First-principles data

Formula	Symmetry	Method	Result
HfSn2GeSi2N8	Pm, monoclinic	DFT-PBEsol	avg. distance from Sn to its 4 NNs 2.030 Å; avg. distance from Hf to its 4 NNs 2.013 Å
Sn2GeSi3N8	Pm, monoclinic	DFT-PBE	avg. distance from Sn to its 4 NNs 2.012 Å